Calculated properties

InGaZnO₄ [P2/m], vacancy–Hf complex (Vac(Zn)–Hf(In)), Ga and Zn ordered in rows, charge 0, spin 1/2, on the In site with 6 O at a mean 2.19 Å, about C1 symmetry, nucleus: O with 2 Ga at 1.86 to 2.18 Å and 2 Zn at 2.01 to 2.02 Å, 2.53 Å from the atom with the most spin
functional: r2SCAN on HSE06 geometries
remark: this charge is never the stable one; in a test radical the isotropic part was over 25% off the all-electron value
¹⁷O A_iso: -14.1 MHz
oxygen-17 anisotropic hyperfine constant b, defined by A∥ = a + 2b: -17.0 MHz